Computed values

Q: What does r2SCAN give for substitutional beryllium on the scandium site in AlSc (space group Pm-3m)?
A: The net Bader charge of beryllium is 0.01 e, the Be site moment, m(Be) is 0 μ_B, the relaxation volume is -9.9 Å3 and the d_min(Be-Al) is 2.59 angstrom.

Q: What does rev-vdW-DF2 give for the band of the Si-O stretch of O bonded to Ga and Si (mixed with the Ga-O stretch of O bonded to Ga and Si; one mode per cell) at the reacting site before the step O-H* + O-SiH2(NHtBu)* → (O)2SiH2* + tBuNH2 (earlier: SiH2(NHtBu)2 binds at O-H and loses NHtBu as tBuNH2) on amorphous InGaZnO4 with 6.9 OH per nm² (1.2 nm² cell) (remark: not checked against measurements; one small patch, and a learned potential made the glass)?
A: The IR band intensity per simulation cell (electric field along the surface normal) is 12 km/mol.